r2SCAN meta-GGA predicts that a (101)-oriented Mn1 Ni1 P2 Sr1 surface in I$\bar{4}$m2 (P-terminated, with Ni beneath and, on the other side, P-terminated, with Mn beneath) has an average surface energy of the two slab faces of 1.01 J m-2 and a mean tensile surface stress τ (in-plane average) of 0.2 N/m. r2SCAN meta-GGA predicts that a (10$\bar{1}$1)-oriented Ba4 Ca8 Sr1 surface in R$\bar{3}$m (terminated by half a layer of Ca, with Sr beneath and, on the other side, terminated by half a layer of Ca, with Ba, Ca, Ca, Ba, Ca, Ca, Ba, Ca and Ca beneath) has an average surface energy of the two slab faces of 0.49 J m-2 and a mean tensile surface stress τ (in-plane average) of 0.1 N/m. r2SCAN meta-GGA predicts that the (100) surface of VFe in Pm-3m (ending in V over Fe and, on the other side, ending in Fe over V) has an average surface energy of the two slab faces of 2.69 J m-2 and a mean tensile surface stress τ (in-plane average) of 1.1 N/m. r2SCAN meta-GGA predicts that a (10$\bar{1}$0)-oriented Dy1 P1 Pt1 surface in P$\bar{6}$m2 (P-terminated, with Dy beneath and, on the other side, Pt-terminated, with Dy beneath) has an average surface energy of the two slab faces of 1.80 J m-2 and a mean tensile surface stress τ (in-plane average) of 2.9 N/m. r2SCAN meta-GGA gives a (0001)-oriented B2 Ce1 Co3 surface in P6/mmm (terminated by 3 Co, with CeB$_2$ beneath and, on the other side, CeB$_2$-terminated, with 3 Co beneath) an average surface energy of the two slab faces of 2.28 J m-2 and a mean tensile surface stress τ (in-plane average) of 2.8 N/m. r2SCAN meta-GGA predicts that a (20$\bar{1}$)-oriented Al2 Ca3 Cu4 surface in C2/m (Ca-terminated, with Ca and Cu beneath and, on the other side, Ca-terminated, with Cu beneath) has an average surface energy of the two slab faces of 0.84 J m-2 and a mean tensile surface stress τ (in-plane average) of 0.6 N/m. r2SCAN meta-GGA predicts that the (100) surface of Fe2NiSi in F-43m (ending in FeNi over FeSi and, on the other side, ending in FeSi over FeNi) has an average surface energy of the two slab faces of 2.51 J m-2 and a mean tensile surface stress τ (in-plane average) of 2.8 N/m. r2SCAN meta-GGA predicts that the (100) surface of La6SnBi in P4/mmm (ending in 4 La over La2SnBi and, on the other side, ending in La2SnBi over 4 La) has an average surface energy of the two slab faces of 0.77 J m-2 and a mean tensile surface stress τ (in-plane average) of 1.5 N/m. r2SCAN meta-GGA predicts that a (100)-oriented Al8 Ni1 Sc2 surface in P4/mmm (Sc$_2$NiAl$_3$-terminated, with 5 Al beneath and, on the other side, terminated by 5 Al, with Sc$_2$NiAl$_3$ beneath) has an average surface energy of the two slab faces of 1.54 J m-2 and a mean tensile surface stress τ (in-plane average) of 1.6 N/m. r2SCAN meta-GGA predicts that the (111) surface of W6Fe6C in Fd-3m (ending in 3 W over Fe and, on the other side, ending in C over 3 Fe) has an average surface energy of the two slab faces of 3.36 J m-2 and a mean tensile surface stress τ (in-plane average) of 2.6 N/m. r2SCAN meta-GGA gives a (100)-oriented Cr1 Si2 V5 surface in P$\bar{4}$m2 (terminated by half a layer of V, with V$_2$Si beneath and, on the other side, terminated by half a layer of V, with VCrSi beneath) an average surface energy of the two slab faces of 2.57 J m-2 and a mean tensile surface stress τ (in-plane average) of 2.0 N/m. r2SCAN meta-GGA predicts that the (100) surface of La2PdPtZn4 in Amm2 (ending in half a plane of Zn over Zn and LaPd and, on the other side, ending in half a plane of Zn over LaPt) has an average surface energy of the two slab faces of 1.14 J m-2 and a mean tensile surface stress τ (in-plane average) of 0.8 N/m. r2SCAN meta-GGA predicts that a (111)-oriented C1 Rh3 Sm1 surface in Pm$\bar{3}$m (C-terminated, with SmRh$_3$ beneath and, on the other side, SmRh$_3$-terminated, with C beneath) has an average surface energy of the two slab faces of 1.81 J m-2 and a mean tensile surface stress τ (in-plane average) of 2.3 N/m. r2SCAN meta-GGA gives a (001)-oriented Cu5 S7 Sn2 surface in C2 (Cu-terminated, with S beneath and, on the other side, S-terminated, with Cu beneath) an average surface energy of the two slab faces of 0.53 J m-2 and a mean tensile surface stress τ (in-plane average) of -0.1 N/m. r2SCAN meta-GGA predicts that a (110)-oriented Al4 Pt13 Y6 surface in Im$\bar{3}$m (terminated by 2 Y, with 4 Pt beneath and, on the other side, Y$_2$Pt$_3$Al$_2$-terminated, with 2 Y beneath) has an average surface energy of the two slab faces of 1.67 J m-2 and a mean tensile surface stress τ (in-plane average) of 1.9 N/m. r2SCAN meta-GGA gives a (100)-oriented O6 Re2 Sc1 surface in P2$_1$/c (terminated by half a layer of O, with Sc beneath and, on the other side, terminated by half a layer of O, with O and Re beneath) an average surface energy of the two slab faces of 1.99 J m-2 and a mean tensile surface stress τ (in-plane average) of -0.2 N/m. r2SCAN meta-GGA gives a (10$\bar{1}$1)-oriented Al3 Ru1 Sc2 surface in P6$_3$/mmc (Sc-terminated, with 2 Al beneath and, on the other side, Sc-terminated, with Al beneath) an average surface energy of the two slab faces of 1.85 J m-2 and a mean tensile surface stress τ (in-plane average) of 1.3 N/m. r2SCAN meta-GGA gives the (211) surface of La6Ni6P17 in I-43m (ending in 2 P over P and, on the other side, ending in La over 2 La) an average surface energy of the two slab faces of 1.21 J m-2 and a mean tensile surface stress τ (in-plane average) of 0.7 N/m. r2SCAN meta-GGA gives a (011)-oriented In1 Ir2 Mg2 Rh1 Y3 surface in Amm2 (In-terminated, with YMgRh beneath and, on the other side, Ir-terminated, with Y beneath) an average surface energy of the two slab faces of 1.32 J m-2 and a mean tensile surface stress τ (in-plane average) of 1.1 N/m. r2SCAN meta-GGA predicts that the (110) surface of Ca3GaO in Pm-3m (ending in 2 Ca over CaGaO and, on the other side, ending in CaGaO over 2 Ca) has an average surface energy of the two slab faces of 1.04 J m-2 and a mean tensile surface stress τ (in-plane average) of 0.4 N/m. r2SCAN meta-GGA gives a (001)-oriented Ni1 Pd1 Si2 surface in Pmc2$_1$ (terminated by half a layer of Si, with NiPd beneath and, on the other side, terminated by half a layer of Si, with Si and NiPd beneath) an average surface energy of the two slab faces of 1.87 J m-2 and a mean tensile surface stress τ (in-plane average) of 2.2 N/m. r2SCAN meta-GGA predicts that a (010)-oriented Cu3 O1 P1 Se3 surface in Cm (CuPOSe-terminated, with Cu beneath and, on the other side, Cu-terminated, with Se beneath) has an average surface energy of the two slab faces of 0.36 J m-2 and a mean tensile surface stress τ (in-plane average) of 0.3 N/m. r2SCAN meta-GGA gives a (100)-oriented Ca2 Ga3 Pt2 Sn1 surface in Cm (Ca-terminated, with Sn beneath and, on the other side, Ca-terminated, with Ga beneath) an average surface energy of the two slab faces of 0.82 J m-2 and a mean tensile surface stress τ (in-plane average) of 0.5 N/m. r2SCAN meta-GGA gives a (110)-oriented europium aluminum borate surface in C2 (O-terminated, with O, B and O beneath and, on the other side, O-terminated, with O and Al beneath) an average surface energy of the two slab faces of 0.93 J m-2, an energy of occupied surface states above the valence band maximum of 0.42 eV and a mean tensile surface stress τ (in-plane average) of 2.7 N/m. r2SCAN meta-GGA predicts that a (10$\bar{1}$1)-oriented Cr1 Nb3 S6 surface in P6$_3$22 (S-terminated, with Nb, S, S, Nb, S and Cr beneath and, on the other side, S-terminated, with Nb, S, S, Nb, S, S, Nb, S and Cr beneath) has an average surface energy of the two slab faces of 1.49 J m-2 and a mean tensile surface stress τ (in-plane average) of 0.3 N/m. r2SCAN meta-GGA gives a (01$\bar{1}$2)-oriented Al9 La1 Ni3 surface in R32 (terminated by half a layer of LaAl, with Al, Al and 2 Ni beneath and, on the other side, terminated by half a layer of LaAl, with Al, Al and Ni$_2$Al beneath) an average surface energy of the two slab faces of 1.62 J m-2 and a mean tensile surface stress τ (in-plane average) of 1.3 N/m. r2SCAN+rVV10 gives the (101) surface of ZnSnSb2 in I-42d (ending in Sb over Zn and, on the other side, ending in Zn over Sb) an average surface energy of the two slab faces of 0.71 J m-2 and a mean tensile surface stress τ (in-plane average) of 1.2 N/m. r2SCAN meta-GGA predicts that a (100)-oriented Mo3 Nb2 Ta1 surface in P4/mmm (terminated by 3 Mo, with TaNb$_2$ beneath and, on the other side, TaNb$_2$-terminated, with 3 Mo beneath) has an average surface energy of the two slab faces of 3.34 J m-2 and a mean tensile surface stress τ (in-plane average) of 1.7 N/m. r2SCAN meta-GGA gives a (10$\bar{1}$0)-oriented In1 Pt1 Th1 surface in P$\bar{6}$2m (In-terminated, with Pt beneath and, on the other side, In1 Pt1 Th1-terminated, with In beneath) an average surface energy of the two slab faces of 1.41 J m-2 and a mean tensile surface stress τ (in-plane average) of 1.8 N/m. r2SCAN+rVV10 gives a (110)-oriented Ag2 Hg1 S3 Si1 Te1 surface in Cm (terminated by half a layer of Hg, with Te beneath and, on the other side, terminated by half a layer of Hg, with S beneath) an average surface energy of the two slab faces of 0.42 J m-2 and a mean tensile surface stress τ (in-plane average) of 0.2 N/m. r2SCAN+rVV10 gives the (010) surface of HgSnSe in Cmme (ending in SnSe over Hg and, on the other side, ending in Hg over SnSe) an average surface energy of the two slab faces of 0.38 J m-2 and a mean tensile surface stress τ (in-plane average) of 0.1 N/m. r2SCAN meta-GGA predicts that a (40$\bar{1}$)-oriented Nb2 Se4 V1 surface in C2/m (Se-terminated, with Se, V and Nb beneath and, on the other side, Se-terminated, with Nb, Se and Nb beneath) has an average surface energy of the two slab faces of 0.88 J m-2 and a mean tensile surface stress τ (in-plane average) of 0.7 N/m.